First-principles data

| Compound | Space group | System | Theory | Remark | Result |
|---|---|---|---|---|---|
| ordered Hg0.25Cd0.75S | P-43m, #215 | P in an interstitial position (P_{i}) | r2SCAN+rVV10, against HSE06's band edges | - | donor level below the CBM 0.11 eV; acceptor ionization energy 1.60 eV; deepest defect level measured from the nearest band edge 0.63 eV |
| Rb2Se2S(001) surface | Cmc2_1, #36 | - | r2SCAN+rVV10 | may be polar | surface energy σ 0.28 J m⁻² |
| Cu16Mg32Sc16N | P4/mmm, #123 | no spin | r2SCAN | - | D_calc 3.36 g/cc; cohesive energy 3.01 eV atom⁻¹; DOS at E_F 0.682 per eV per atom |
| Ca2FeO4 | Cmce | neutral Fe vacancy, Fe-rich | r2SCAN+U | - | formation enthalpy 6.17 eV |
| Mg2La2GeO7 | P-42_1m, #113 | - | HSE06 | - | theoretical minimum direct energy gap 5.39 eV; theoretical E_g^SOC 5.35 eV |
| CsCl-type TlLi | - | - | r2SCAN | - | modulus of rigidity 18 GPa; elastic modulus (E) 45 GPa |
| AlAg2TlTe4 | I-4, #82 | - | HSE06 | - | theoretical minimum direct energy gap 0.91 eV |
| MoCr2O6 | P4_2/mnm, #136 | - | r2SCAN | - | enthalpy of formation -2.27 eV atom⁻¹ |